DFT results

formula  space group  functional  calculated band gap Eg [eV]  lab value
orthorhombic gallium(III) fluoride (GaF3)  #62  HSE06  7.71  GaF3 (rhombohedral, R-3c): band gap 9.6 eV